Formula & Space group & Case & Method & Remark & Result \\
\hline
tetragonal Au6Cu & P4/mmm & - & HSEsol & - & density of states within about 0.4 eV of the Fermi energy 0.216 states/eV per atom \\
hexagonal CuIn & P6_3/mmc & neutral copper-on-indium antisite defect (CuIn), 24-site supercell & r²SCAN & - & density of states within about 0.4 eV of the Fermi energy 0.339 states/eV per atom \\
rhombohedral Cu4BiP10 & R3m & tin dopant on a bismuth site (SnBi), 1 out of 4 & GGA-PBEsol & - & density of states within about 0.4 eV of the Fermi energy 0.149 states/eV per atom \\
cubic RhZn7 & Fm-3m & neutral zinc monovacancy (VZn) (next to 2 Rh and 10 Zn), 32-site supercell & r²SCAN+D3(BJ)-ATM & - & density of states within about 0.4 eV of the Fermi energy 0.344 states/eV per atom \\
orthorhombic Ti3MoSi4 & Cmc2_1 & neutral boron in an interstitial position (B_{i}), 32-site supercell & vdW-DF-C09 & - & density of states within about 0.4 eV of the Fermi energy 0.565 states/eV per atom \\
orthorhombic Y2ScNiCu2Al3 & Amm2 & gold dopant on a copper site (AuCu), 1 out of 8 & r²SCAN & - & density of states within about 0.4 eV of the Fermi energy 0.601 states/eV per atom \\
triclinic Pt3Ag2 & P1 & neutral platinum monovacancy (VPt) (site 2 of 6), 30-site supercell & r²SCAN & - & density of states within about 0.4 eV of the Fermi energy 0.778 states/eV per atom \\
rhombohedral PdNi3GeSi3 & R3 & platinum dopant on a palladium site (PtPd), 1 out of 4 & SG4 & - & density of states within about 0.4 eV of the Fermi energy 0.401 states/eV per atom \\
orthorhombic NbWMo2Se8 & Imm2 & neutral selenium monovacancy (VSe) (site 2 of 4), 24-site supercell & r²SCAN+rVV10 & doubtful: the cell's symmetry or starting geometry may have kept it from a lower structure & density of states within about 0.4 eV of the Fermi energy 0.337 states/eV per atom \\
tetragonal GdSnO & P4/nmm & neutral oxygen monovacancy (VO), 24-site supercell & r²SCAN & doubtful & density of states within about 0.4 eV of the Fermi energy 0.229 states/eV per atom; net spin magnetization integrated over the cell 57.15 μB \\
tetragonal Ba2Ga7Sn & P-4m2 & - & vdW-DF-cx & doubtful & density of states within about 0.4 eV of the Fermi energy 0.311 states/eV per atom \\
hexagonal Zr5BSn3 & P6_3/mcm & neutral zirconium monovacancy (VZr) (17-fold site), 36-site supercell & GGA-PBEsol & - & density of states within about 0.4 eV of the Fermi energy 0.654 states/eV per atom \\
Ag2La4HgSn & Pmmm & Cd substituting for Ag (site 2 of 2), 25% Cd & optB88-vdW & - & density of states within about 0.4 eV of the Fermi energy 1.049 states/eV per atom \\
monoclinic Nb5SiAs2 & C2/c & neutral arsenic-on-silicon antisite defect (AsSi), 32-site supercell & GGA-PBEsol & doubtful: it relaxed to a cell whose proportions differ from the given one's by over 8% & density of states within about 0.4 eV of the Fermi energy 0.548 states/eV per atom \\
hexagonal ScHfZr6 & P-6m2 & tungsten dopant on a zirconium site (WZr) (site 1 of 2), 1 out of 18 & r²SCAN+SOC & - & density of states within about 0.4 eV of the Fermi energy 0.918 states/eV per atom \\
tetragonal Ag6Cu & I4/mmm & - & DFT-LDA & - & density of states within about 0.4 eV of the Fermi energy 0.273 states/eV per atom \\